transition-state theory on optB88-vdW//r²SCAN+rVV10 (no better than guessing on published processes) run on pristine Cu(111) compared to a-SiO2 with a surface OH density of 4.1 per nm², initial uptake of MoCl5 after the inhibitor trimethoxy(propyl)silane (100 Pa; a layer with a one-molecule gap in each cell wherever it stays), precursor supplied at 10 Pa (remark: r2SCAN+rVV10 missed its lab check on sticking probabilities; first steps on ideal surfaces, not a film's selectivity; one patch of a glass that a learned potential made; the slab has a lower form; this approach missed its lab check on selectivity; uptake on Cu(111) may be too high; uptake on SiO2 may be too low) finished: log10 of the Cu(111)/SiO2 uptake rate ratio at 250 °C = 2.3, log10 of the Cu(111)/SiO2 uptake rate ratio at 400 °C = 2.9, log10 of the Cu(111)/SiO2 uptake rate ratio at 550 °C = 0.3